First-principles data

Task: estimate the DFT (PBE) result for the (100) surface of Sr2HfTiO6 in I4/m (5.7 Å film).
Answer: CBM depth below vacuum 1.75 eV

Task: estimate the DFT (PBE) result for Cu2GaAlS4 in I-4.
Answer: unit-cell edge length a 5.357 Å and c 10.58 Å